RaSn2O2(OH)2 in P21/m
functional: r2SCAN+rVV10 shifted to the HSE06 gap
refractive index at 589 nm (perpendicular to the ab plane): 2.03
refractive index at 589 nm (along a): 2.23
refractive index at 589 nm (along b): 2.28